We ran RPBE//r2SCAN+rVV10 on the reaction Hf(dmae)2* + 2 Cl* → Hf vacancy + HfCl2(dmae)2(g) (dmae = 2-dimethylaminoethoxide) at a top Hf atom (originally bonded to 4 O and 3 Cl) on Cl-terminated (-111) surface of monoclinic HfO2 with 9.2 Cl atoms per nm² (cell area 1.31 nm²) (remark: not checked against measurements; includes the strain of a crowded layer; may include a rearrangement of the surface) and found that its energy required for desorption of the etch product is -0.30 eV.

We ran rev-vdW-DF2//r2SCAN+rVV10 on the reaction Al(Me2amd)3* → Al vacancy + Al(Me2amd)3(g) (Me2amd = N,N'-dimethylacetamidinate) at a top Al atom (originally bonded to 5 F) on α-AlF3(01-12), 5c site (cell area 1.92 nm²) (remark: not checked against measurements; a state may be metastable) and found that its energy required for desorption of the etch product is 3.85 eV.